{"formula": "Σ3(112) boundary in rhodium decorated with interstitial S in void 1 and interstitial Cl in void 3", "xc": "PET-MAD (a learned potential, grain ang: 15, relaxed ang: 10)", "segregation energy normalised per defect [eV]": -1.08, "E_GB [J m-2]": -1.09, "excess volume per unit area [Å]": 2.37}
{"formula": "a-Ti0.50(Si,Ge)0.50/Si0.5Ge0.5 contact sample #13 with B_Ge at film site #1 (5 Ti + 1 Ge coordination)", "xc": "HSE06 with spin–orbit coupling", "segregation energy relative to the bulk [eV]": -0.25, "n-SBH change [eV]": 0.150}
{"formula": "oxygen on Rh(111) at -2% strain, after 10 L of O2 at 450 K", "xc": "kinetic Monte Carlo on r2SCAN (our DFT code)", "oxygen surface coverage [ML]": 0.24}
{"formula": "O adsorbed on the Hf/Nb/Hf(0001) sandwich structure", "xc": "BEEF-vdW (VASP, free layers: 4, k points: 12, layers: 7)", "O adsorption energy at 1/4 ML coverage [eV]": -6.11}
{"formula": "Σ7(123) grain boundary in Mo with O at interstitial site 1 and C at interstitial site 3", "xc": "r²SCAN", "excess volume per unit area [Å]": 0.759, "specific resistance [fΩ m²]": 1.587}
{"formula": "B hopping along Si⁰-Si³⁺-S(for O) at a Si(110)/SiO2 interface, model A (entry 1: Si-Si 2.33 Å, Si-O-Si 125°) at -3.0% strain with charge +1", "xc": "HSE06 (VASP, on a learned potential's structure, mesh: 2)", "net energy change on hopping [eV]": 0.02}
{"formula": "S-decorated (11-21) grain boundary of Ru (interstitial site no. 1)", "xc": "r2SCAN (VASP, on a learned potential's structure, grain ang: 14, mesh ang: 32, relaxed ang: 10)", "segregation energy normalised per defect [eV]": -0.86, "E_GB [J m-2]": 0.36}
{"formula": "Σ5(310) grain boundary in tungsten with oxygen segregated to interstitial site 1", "xc": "r²SCAN", "segregation energy normalised per defect [eV]": -3.58, "E_GB [J m-2]": -1.22, "excess volume per unit area [Å]": 0.582, "specific resistance [fΩ m²]": 2.319}
{"formula": "P impurity occupying Si site 1 in atomic plane 1 of an amorphous Ti0.50(Si,Ge)0.50 contact to Si0.5Ge0.5 (sample 3, neighbouring atoms: 1 Ti, 1 Ge and 2 Si)", "xc": "r2SCAN (VASP, unrelaxed, cutoff ev: 500, datasets: semicore)", "segregation energy relative to the bulk [eV]": -1.07, "n-SBH change [eV]": -0.153}
{"formula": "substitutional As on Ge site 3 (5 Ti and 2 Ge neighbors) in the film of the amorphous Ti0.50Ge0.50/Ge contact (sample 1)", "xc": "HSE06 with spin–orbit coupling", "segregation energy relative to the bulk [eV]": -1.20, "n-SBH change [eV]": -0.041}
{"formula": "silicon diffusion from Si³⁺ to Si⁴⁺ via substitutional Ge on the O site in model A of the Si(001)/SiO2 interface (across-type hop 1, ∠Si–O–Si = 118°)", "xc": "HSE06 (VASP, on a learned potential's structure, mesh: 2)", "net energy change on hopping [eV]": -0.510}
{"formula": "O adsorbed on the Pt/Ir/Pt(111) sandwich structure", "xc": "the mean of r2SCAN and BEEF-vdW", "O adsorption energy at 1/4 ML coverage [eV]": -0.96, "adsorption energy of oxygen on increasing the coverage from 1/4 to 1/2 ML [eV]": -0.54, "differential O adsorption energy from 1/2 to 1 ML [eV]": 0.36, "ΔWF at 1/4 ML coverage [eV]": 0.35, "out-of-plane O vibration frequency at 1/4 monolayer [1/cm]": 428, "swap energy of the two topmost layers of the oxygen-covered surface [eV/atom]": -0.19}
{"formula": "substitutional P on Si site 13 (6 Ti and 2 Si neighbors) in the film of the amorphous Ti0.50Si0.50/Si contact (sample 6)", "xc": "r²SCAN", "ΔV on dopant incorporation [Å³]": -0.257, "residual energy after dopant removal [eV]": 0.0012, "magnitude of the volume change remaining once the dopant is removed [Å³]": 0.12}
{"formula": "O adsorbed on the Ni/Co/Ni(111) sandwich structure", "xc": "the mean of r2SCAN and BEEF-vdW", "O adsorption energy at 1/4 ML coverage [eV]": -2.19, "adsorption energy of oxygen on increasing the coverage from 1/4 to 1/2 ML [eV]": -1.18, "differential O adsorption energy from 1/2 to 1 ML [eV]": 0.32, "ΔWF at 1/4 ML coverage [eV]": 0.99, "out-of-plane O vibration frequency at 1/4 monolayer [1/cm]": 498, "swap energy of the two topmost layers of the oxygen-covered surface [eV/atom]": -0.064}
{"formula": "second variant of the Σ13(320) molybdenum grain boundary with one carbon atom occupying interstitial position 1 and another occupying interstitial position 2", "xc": "HSE06 (our DFT code, on a learned potential's structure, coarse mesh)", "segregation energy normalised per defect [eV]": -2.67}
{"formula": "O–Si(IV)–O jump of oxygen in a-SiO2 (model A, site 80, ∠Si–O–Si = 138°, 171°)", "xc": "HSE06 (CP2K, on a learned potential's structure)", "formation energy referenced to the atom in crystalline Si [eV]": 4.54}
{"formula": "oxygen on the (0001) face of osmium after a 100-langmuir dose of O2 at 300 K", "xc": "kinetic Monte Carlo on BEEF-vdW (VASP)", "oxygen surface coverage [ML]": 0.67}
{"formula": "substitutional Ga on Si site 1 (2 Ge and 2 Si neighbors) in layer 1 of the a-Ti0.50(Si,Ge)0.50/Si0.5Ge0.5 interface (sample 13)", "xc": "r2SCAN (our DFT code, on VASP's structure, k points: 4)", "segregation energy relative to the bulk [eV]": -0.25, "n-SBH change [eV]": 0.07}
{"formula": "Si hopping along O-Sn(for Si⁴⁺)-O at a Si(110)/SiO2 interface, model A (around 9: Si-O-Si 129° and 177°)", "xc": "HSE", "net energy change on hopping [eV]": -2.33}
{"formula": "oxygen on a monolayer of Pt on Cu on Pd(111) at +0.8% strain", "xc": "BEEF-vdW (VASP, free layers: 2, k points: 12, layers: 4)", "O adsorption energy at 1/4 ML coverage [eV]": -0.86}
{"formula": "substitutional As on Si site 1 (2 Ge and 2 Si neighbors) in layer 1 of the a-Ti0.33(Si,Ge)0.67/Si0.5Ge0.5 interface (sample 2)", "xc": "r2SCAN (VASP, unrelaxed)", "segregation energy relative to the bulk [eV]": -0.93, "n-SBH change [eV]": -0.300}
{"formula": "B dopant occupying Si site 3 in the amorphous Ti0.50Si0.50 contact film on Si (wide sample 8, neighboring atoms: 6 Ti and 1 Si)", "xc": "HSE06 with spin–orbit coupling", "segregation energy relative to the bulk [eV]": -0.42, "n-SBH change [eV]": 0.057}
{"formula": "expulsion of CH2CHF from F3Si–CH2CHF2", "xc": "ωB97M-V (PySCF, basis: jun-cc-pV(Q+d)Z)", "reaction barrier height ΔE‡ [eV]": 1.279}
{"formula": "a Σ27(115) grain boundary in Cu with C in hole 1, in a 2-fold cell", "xc": "PET-MAD (a learned potential)", "segregation energy normalised per defect [eV]": -0.77, "excess volume per unit area [Å]": 0.281}
{"formula": "Ir Σ19(331) GB with interstitial N at site 1", "xc": "LDA (CP2K, on a learned potential's structure, grid ry: 600, mesh ang: 28, transmission mesh ang: 130)", "specific resistance [fΩ m²]": 0.744}
{"formula": "monolayer Pt/Ru(0001) surface with oxygen adsorbed from 10 L of O2 at 450 K", "xc": "kinetic Monte Carlo on BEEF-vdW (VASP)", "oxygen surface coverage [ML]": 0.00}
{"formula": "arsenic interstitial at site 3 (2 Ti and 6 Si neighbours) in an amorphous Ti0.50Si0.50 contact layer on silicon (sample 6)", "xc": "r²SCAN", "ΔV on dopant incorporation [Å³]": 16.7, "residual energy after dopant removal [eV]": 0.00078, "magnitude of the volume change remaining once the dopant is removed [Å³]": 0.065}
{"formula": "monolayer Pd/Ru(0001) surface with oxygen adsorbed from 1 L of O2 at 450 K", "xc": "kinetic Monte Carlo on the mean of r2SCAN and BEEF-vdW", "oxygen surface coverage [ML]": 0.00}
{"formula": "oxygen chemisorbed on a one-atom-thick aluminum overlayer on the (110) face of tantalum", "xc": "PET-MAD (a learned potential, free layers: 4, layers: 8)", "O adsorption energy at 1/4 ML coverage [eV]": -5.53, "adsorption energy of oxygen on increasing the coverage from 1/4 to 1/2 ML [eV]": -5.47, "differential O adsorption energy from 1/2 to 1 ML [eV]": -5.98, "out-of-plane O vibration frequency at 1/4 monolayer [1/cm]": 333}
{"formula": "second configuration of the Cu Σ27(115) GB with interstitial S at site 1", "xc": "PET-MAD (a learned potential)", "segregation energy normalised per defect [eV]": 0.13, "excess volume per unit area [Å]": 1.04}
{"formula": "O-covered Ni–Cu–Ni(111) surface under a strain of +2%", "xc": "RPA (VASP, free layers: 2, layers: 4)", "O adsorption energy at 1/4 ML coverage [eV]": -2.19}
{"formula": "chemisorbed O on 1 ML Mo/Pt(111) strained by +3%", "xc": "r2SCAN (VASP, free layers: 2, k points: 12, layers: 4)", "O adsorption energy at 1/4 ML coverage [eV]": -4.65, "out-of-plane O vibration frequency at 1/4 monolayer [1/cm]": 507}